HSE (33% exact exchange) defect energies in mass action gives a crystal of ZnTe grown at anion share 1 and a temperature of 1000 °C, with lithium doping of 10^20.7 per cm³ a log10 of the holes per cm³ of 19.77, a log10 of the compensating charge per cm³ of 19.76, a log10 of the solubility per cm³ of 20.47 and a supersaturation of 0.0362 eV. VASP (PBEsol) predicts that a crystal of WS₂ grown at anion share 0.92 and a temperature of 1100 °C, with niobium doping of 10^20.46 per cm³ has a log10 of the holes per cm³ of 20.46 and a supersaturation of -0.405 eV. Our DFT code (r²SCAN) predicts that a crystal of SnS grown at anion share 0.8 and a temperature of 500 °C, with sodium doping of 10^19.6 per cm³ has a log10 of the holes per cm³ of 19.98, an acceptor level of 0.00141 eV, a log10 of the compensating charge per cm³ of 13.79 and a supersaturation of -0.290 eV. HSE06 defect energies in mass action predicts that aluminum-doped 4H-SiC with a doping concentration of 10^19.3 cm⁻³, grown at 1900 °C and anion share 1 has a log10 of the holes per cm³ of 18.10, a log10 of the compensating charge per cm³ of 15.02 and a supersaturation of -0.514 eV.